DFT results

r2SCAN+rVV10 predicts that the band of the O-H stretch of hydrogen-bonded OH bonded to Si (one mode per cell) at the reacting site after the step O-MoOCl3* + H2O → O-MoOCl2(OH)* + HCl (earlier: MoOCl4 binds at O-H and loses Cl as HCl) on (101) surface of α-cristobalite SiO₂ with 4.9 Q³ silanols/nm² (cell covering 1.6 square nanometres) (remark: the product may have lower forms) has a mean bond distance of the stretching bonds of 0.975 Å, a Cartesian harmonic force constant k coupling the two atoms along their bond of 42.3 eV/Å² and a H-bond length d(H···Cl) of 2.12 Å.